Simulation summary

3R-NbSe2 (R3m)
functional: r2SCAN+rVV10
permittivity at 633 nm (ε1): 11
permittivity at 633 nm (ε2): 5.8

MgPtAl (P-62m)
functional: DFT (r2SCAN)
resistivity times mean free path along worst axis: 13.3 ×10⁻¹⁶ Ω m²

KLiMgS2 (I-4m2)
functional: DFT (r2SCAN)
nearest neighbours (Li–S): 2.44 Å
nearest neighbours (Mg–S): 2.44 Å
nearest neighbours (K–S): 3.51 Å

NaTlF4 (P3_121)
functional: DFT (r2SCAN)
mean electron effective mass: 0.57 m_e

Pd7Pt3Cu2 (P2/m)
functional: DFT (r2SCAN)
magnetisation: 0.11 T
spin polarisation at Fermi level: -27 %

Cs2AgNpI6 (P-3m1)
functional: r2SCAN+rVV10
net magnetic moment: 0.40 μB/atom

CuAu6Al (I4/mmm)
functional: DFT (r2SCAN)
plasma frequency: 7.05 eV
rms Fermi velocity: 11.5 ×10⁵ m/s
resistivity times mean free path: 12.1 ×10⁻¹⁶ Ω m²
lowest plasma frequency: 5.92 eV
highest plasma frequency: 7.55 eV
resistivity times mean free path along best axis: 10.6 ×10⁻¹⁶ Ω m²

Ti6Fe7Al16 (Fm-3m)
functional: DFT (r2SCAN)
electrons per atom (filled shells, Ti 3d): 2.9
band centre from the Fermi level (filled shells, Ti 3d): -1.40 eV
electrons per atom (filled shells, Fe 3d): 7.0
band centre from the Fermi level (filled shells, Fe 3d): -2.06 eV
electrons per atom (filled shells, Al 3p): 2.4
band centre from the Fermi level (filled shells, Al 3p): -3.58 eV

TaV3Se8 (R-3m)
functional: r2SCAN+rVV10
states at the Fermi level: 0.37 per eV per atom

RbCmPo2 (R-3m)
functional: r2SCAN+rVV10
field gradient Vzz (Rb): -2.69 ×10²¹ V/m²
field gradient's asymmetry (Rb): 0.00
quadrupole coupling size (Rb): 8.68 MHz
highest NQR line (Rb): 4.34 MHz
field gradient Vzz (Po): -0.53 ×10²¹ V/m²
field gradient's asymmetry (Po): 0.29

CaRuIrP2 (I-4m2)
functional: DFT (r2SCAN)
formation energy: -0.97 eV/atom

vlodavetsite (Ca2Al(SO4)2ClF2·4H2O)
functional: DFT (r2SCAN)
mean electron effective mass: 0.52 m_e

Sn5GeCl12 (C2/m)
functional: r2SCAN+rVV10
mean Bader basin volume (Sn): 22.6 Å³
mean Bader basin volume (Ge): 16.8 Å³
mean Bader basin volume (Cl): 31.8 Å³

ordered LaTe0.25S0.75 (P6_3/mmc)
functional: r2SCAN+rVV10
bulk modulus: 79 GPa

FrAgF6 (R-3m)
functional: DFT (r2SCAN)
mean electron effective mass: 3.50 m_e

CoIn2SnO6 (R3)
functional: r2SCAN+U shifted to the HSE06 gap
refractive index at 589 nm (across c): 2.11
refractive index at 589 nm (along c): 2.05